DFT results

[WC] orthorhombic LaYO3 [Pnma, #62] (remark: doubtful: it includes the strain energy of another functional's geometry): E_form = -3.62 eV/atom
[DFT-HSE06] CrTi2Ge2 [P4/mbm]: density of states within about 0.4 eV of the Fermi energy = 0.318 states/eV per atom
[DFT-r2SCAN] Ga3Al2N4P [Cm, #8], Sn_Ga center (next to 4 N), 1/9 substitution: substitutional energy = 2.86 eV
[DFT-PBEsol] Pd6SnTe2 (10-10) surface [P-62m, #189], 19.3 Å thick: density of states within about 0.2 eV of the Fermi energy = 0.453 states/eV per atom
[mBEEF] Sc4CuC2Sb [P-6m2, #187], Pb_Sb center, 1/4 substitution (remark: doubtful: the cells may differ in a second way, such as a distortion that only some of them made, so their differences needn't come from the stated change): density of states within about 0.4 eV of the Fermi energy = 0.474 states/eV per atom
[MACE-MPA-0 (machine-learned potential)] MoSi [P4/nmm, #129], neutral Si_Mo center, molybdenum-rich, 32 atoms/cell: formation energy E_f = 3.08 eV
[PET-OMat-S (machine-learned potential)] PdNiGe [P4/nmm, #129], Bi_Ni center, 1/8 substitution: substitutional energy = 4.14 eV
[DFT-r2SCAN] CuBiSF2 (110) surface [Cmcm, #63], 7.3 Å thick: calculated lowest direct band-gap energy E_dir = 2.435 eV
[HISS] Mg2TaPt3 (101) surface [P4/mmm, #123], 11.1 Å thick: work function Φ = 4.22 eV
[MACE-MPA-0 (machine-learned potential)] BaCeN2 [P63/mmc], (11-20) surface, 3.6 Å film (remark: doubtful): surface energy = 0.30 J/m^2
[r2SCAN+rVV10] LuB12 (001) surface [Fm-3m, #225], 3.7 Å thick: density of states within about 0.2 eV of the Fermi energy = 0.298 states/eV per atom
[DFT-r2SCAN] TaNbSn4 [I422, #97]: density of states within about 0.4 eV of the Fermi energy = 0.530 states/eV per atom, mixing enthalpy with respect to I4/mcm TaSn2 and I4/mcm NbSn2 = -0.950 meV/atom